crystal & space group & case & theory & remark & result \\
\hline
SrMg$_{4}$ & I4/m, #87 & (110) face, d$_{slab}$ = 10.2 Å & PBEsol & - & density of electronic states g(E) within roughly 0.2 eV on either side of the Fermi level 0.770 states/eV per atom \\
CoNi2Cu & R-3m & (11-20) surface, 3.7 Å film & HSE06 & doubtful: the run may have ended in a false, metastable or unconverged electronic or spin state & density of electronic states g(E) within roughly 0.2 eV on either side of the Fermi level 0.253 states/eV per atom; spin polarisation of the electronic states near the Fermi level -3.74 %; largest atomic spin magnetic moment 2.154 Bohr magnetons \\
VCr$_{2}$Mn$_{3}$ & P4/mmm, #123 & (110) face, d$_{slab}$ = 9.9 Å & HSE06 & - & density of electronic states g(E) within roughly 0.2 eV on either side of the Fermi level 0.569 states/eV per atom \\
Y5Ru4Ni & P4/mmm & - & r2SCAN+rVV10 & - & density of electronic states g(E) within roughly 0.2 eV on either side of the Fermi level 0.482 states/eV per atom \\
Sc$_{2}$N & R-3m, #166 & - & SOGGA & - & density of electronic states g(E) within roughly 0.2 eV on either side of the Fermi level 0.847 states/eV per atom \\
CuIn$_{2}$Sn$_{2}$ & C2/c, #15 & (010) face, d$_{slab}$ = 11.5 Å & HSE06 & doubtful & density of electronic states g(E) within roughly 0.2 eV on either side of the Fermi level 0.281 states/eV per atom \\
Ta$_{2}$RuPt & C2/m, #12 & (001) face, d$_{slab}$ = 9.7 Å & BEEF-vdW & - & density of electronic states g(E) within roughly 0.2 eV on either side of the Fermi level 0.797 states/eV per atom \\
Sc$_{3}$RuPt$_{2}$ & P-3m1, #164 & - & optB86b-vdW & - & density of electronic states g(E) within roughly 0.2 eV on either side of the Fermi level 0.609 states/eV per atom \\
Fe$_{4}$Co & Fmmm, #69 & (001) face, d$_{slab}$ = 9.9 Å & HSE06 & - & density of electronic states g(E) within roughly 0.2 eV on either side of the Fermi level 0.450 states/eV per atom; spin polarisation of the electronic states near the Fermi level -49.79 %; largest atomic spin magnetic moment 3.116 Bohr magnetons \\
Hf$_{3}$ZrN$_{3}$ & R3m, #160 & (11-20) face, d$_{slab}$ = 4.8 Å & r2SCAN & doubtful: the average over energy may be far from the value at the Fermi level itself, and can even change the other way & density of electronic states g(E) within roughly 0.2 eV on either side of the Fermi level 0.595 states/eV per atom \\
Ir$_{2}$Pt & I4/mmm, #139 & (100) face, d$_{slab}$ = 5.5 Å & PBEsol & - & density of electronic states g(E) within roughly 0.2 eV on either side of the Fermi level 1.712 states/eV per atom \\
LiNi$_{2}$Si & - & (110) film, around 10 angstroms thick, outermost lithium swapped out for copper & r2SCAN & - & density of electronic states g(E) within roughly 0.2 eV on either side of the Fermi level 0.518 states/eV per atom \\
CaSn2Bi2 & R-3m & (10-11) surface, 11.6 Å film & PBEsol & - & density of electronic states g(E) within roughly 0.2 eV on either side of the Fermi level 0.448 states/eV per atom \\
BaMg$_{3}$La$_{2}$ & P4/mmm, #123 & (101) face, d$_{slab}$ = 11.4 Å & BLYP & - & density of electronic states g(E) within roughly 0.2 eV on either side of the Fermi level 1.267 states/eV per atom \\
MgAu$_{5}$Cu$_{4}$ & P4/mmm, #123 & - & MS-PBEl & - & density of electronic states g(E) within roughly 0.2 eV on either side of the Fermi level 0.311 states/eV per atom \\
MoNi$_{2}$Zn & - & (110) film, around 7 angstroms thick, outermost molybdenum swapped out for tungsten & LDA & - & density of electronic states g(E) within roughly 0.2 eV on either side of the Fermi level 0.683 states/eV per atom \\
ThIrAl & P-62m & (10-10) surface, 18.5 Å film & r2SCAN & - & density of electronic states g(E) within roughly 0.2 eV on either side of the Fermi level 0.644 states/eV per atom \\
ZrTi$_{2}$WN$_{2}$ & Amm2, #38 & - & LDA & - & density of electronic states g(E) within roughly 0.2 eV on either side of the Fermi level 0.566 states/eV per atom \\
MgLaPt & P4/nmm, #129 & (100) face, d$_{slab}$ = 10.5 Å & PBEsol & - & density of electronic states g(E) within roughly 0.2 eV on either side of the Fermi level 0.686 states/eV per atom \\
MgAu$_{2}$Ga & P6$_{3}$/mmc, #194 & (10-10) face, d$_{slab}$ = 11.4 Å & vdW-DF-cx & - & density of electronic states g(E) within roughly 0.2 eV on either side of the Fermi level 0.341 states/eV per atom \\
BaGa$_{2}$Ge$_{2}$ & I4/mmm, #139 & - & HSE12s & - & density of electronic states g(E) within roughly 0.2 eV on either side of the Fermi level 0.297 states/eV per atom \\
orthorhombic Cu$_{2}$GeSe$_{3}$ & - & (010) face, d$_{slab}$ = 17.5 Å & LDA & - & density of electronic states g(E) within roughly 0.2 eV on either side of the Fermi level 0.138 states/eV per atom \\
LaZn$_{2}$GaGe & Imm2, #44 & (010) face, d$_{slab}$ = 6.4 Å & r2SCAN & doubtful & density of electronic states g(E) within roughly 0.2 eV on either side of the Fermi level 0.528 states/eV per atom \\
MgRh4Ge6 & I-42m & (001) surface, 13.6 Å film & r2SCAN+SOC & - & density of electronic states g(E) within roughly 0.2 eV on either side of the Fermi level 0.323 states/eV per atom \\
Y$_{2}$AuSi$_{2}$ & P4/mbm, #127 & (100) face, d$_{slab}$ = 6.8 Å & PBEsol & doubtful & density of electronic states g(E) within roughly 0.2 eV on either side of the Fermi level 0.528 states/eV per atom \\
HfNi2Cu & I4/mmm & (100) surface, 3.8 Å film & r2SCAN & doubtful & density of electronic states g(E) within roughly 0.2 eV on either side of the Fermi level 0.916 states/eV per atom \\
RhAg$_{8}$ & I4/mmm, #139 & (110) face, d$_{slab}$ = 12.0 Å & r2SCAN & - & density of electronic states g(E) within roughly 0.2 eV on either side of the Fermi level 0.374 states/eV per atom \\
CsRu$_{2}$As$_{2}$ & I4/mmm, #139 & (101) face, d$_{slab}$ = 15.5 Å & r2SCAN & - & density of electronic states g(E) within roughly 0.2 eV on either side of the Fermi level 0.653 states/eV per atom \\
AuIn$_{8}$ & I4/mmm, #139 & - & HISS & - & density of electronic states g(E) within roughly 0.2 eV on either side of the Fermi level 0.356 states/eV per atom \\
Pt$_{4}$Pd$_{3}$ & Immm, #71 & (010) face, d$_{slab}$ = 3.9 Å & r2SCAN & - & density of electronic states g(E) within roughly 0.2 eV on either side of the Fermi level 1.717 states/eV per atom \\
SrTl & - & (110) film, around 8 angstroms thick, outermost strontium swapped out for magnesium & MS1 & doubtful & density of electronic states g(E) within roughly 0.2 eV on either side of the Fermi level 0.661 states/eV per atom \\
CaZnIn & P-62m & (10-10) surface, 18.8 Å film & vdW-DF2 & - & density of electronic states g(E) within roughly 0.2 eV on either side of the Fermi level 0.639 states/eV per atom \\